Calculated properties

Compound  Space group  Theory  Lowest zone-center optical phonon frequency (negative if imaginary) [cm-1]
TiRhCu  C2/c  PBEsol  67.21
La<sub>2</sub>NiO<sub>2</sub>  I4/mmm  HSE06  78.25